We ran r²SCAN on an ultrathin sheet of ZrSnS₄ (+0.8% in-plane uniaxial strain perpendicular to the shortest lattice vector) and found that its CBM depth below vacuum is 6.28 eV. We ran r²SCAN on In₃PAs₂ (Pmm2, no. 25) ((001) biaxial strain, ε∥ = +2%, ε⊥ = 0) and found that its frequency of the lowest Γ-point optical mode (negative values denote imaginary frequencies) is 44.16 cm^-1. We ran r²SCAN on CoPt₂NiAl₄ (Pm, no. 6) and found that its average DOS within approximately ±0.2 eV of the Fermi level is 0.285 states/eV per atom. When zinc-blende BP (F-43m) is calculated with PBEsol, the incompressibility is 169 GPa. Experiment gives it a bulk modulus of 173 GPa. When HfMoN (P3m1, no. 156) (using the HfMoC cell parameters) is calculated with r²SCAN, the average DOS within approximately ±0.2 eV of the Fermi level is 0.338 states/eV per atom and the mean Fermi velocity ⟨vF⟩ is 5.781 10⁵ m/s. When Ga2TeS (R-3m) is calculated with PBEsol, the average volume per atom is 20.8 Å³ per atom. When an ultrathin sheet of GeSe is calculated with PBEsol, the CBM depth below vacuum is 3.42 eV. We ran LDA on Pt2Ni6GeSi7 (Pm) (-3% biaxial strain in the (001) plane) and found that its calculated energy gap is 0.00 eV.